{"compound": "alpha-magnesium hydride", "space_group": "#136", "method": "HSE06", "theoretical minimum direct energy gap [eV]": 5.78, "mass density [g/cm3]": 1.45, "signed distance to the hull of all other phases (positive above) [meV atom⁻¹]": -219, "measured": "density 1.45 g/cm³"}
{"compound": "ZrMo3Tc4", "space_group": "#229", "method": "PBEsol", "net magnetization [μB/atom]": 0.00}
{"compound": "LaIn3", "space_group": "#221", "method": "PBEsol", "smallest principal value of the phonon-limited resistivity tensor at 300 K [μΩ cm]": 16.00, "ratio of the largest to the smallest principal resistivity": 1.00, "square-wire resistivity ρ (w = 8 nm, T = 300 K) [μΩ cm]": 31.8}
{"compound": "BiCd2O2(AsO4)", "space_group": "#36", "method": "r2SCAN", "mass density [g/cm3]": 7.09, "signed distance to the hull of all other phases (positive above) [meV atom⁻¹]": -26, "atomization energy per atom [eV/atom]": 3.84}